With LAK ΔSCF on r2SCAN geometries, we obtain for an In atom (with a share of the trapped electrons; neighbours O at 2.15, 2.16, 2.21, 2.34 and 2.50 Å; nearest metal In at 3.04 Å; 3.4 Å from the defect) at an O vacancy holding one H (charge -1; as H on metal; the missing O was bonded to 1 In, 1 Ga and 1 Zn; nearest metals Ga at 1.8 Å, Zn at 2.1 Å, In at 2.3 Å, Zn at 2.9 Å and Zn at 3.2 Å) in amorphous InGaZnO₄ with a low mass density of 5.24 g cm⁻³ (remark: not checked against measurements; a learned potential made the glass; it may ionize in a larger cell; metals trap two of the electrons, and in HSE06 such forms are almost never as stable as charge +1; without the cell's charged background, about 0.2 eV higher per unit of positive charge) an In 3d core-level binding energy shift relative to the In average in the defect-free film of -0.53 eV.